First-principles data

CaYNi10 (Pmmm, #47) | r²SCAN | net moment: 0.37 μB per atom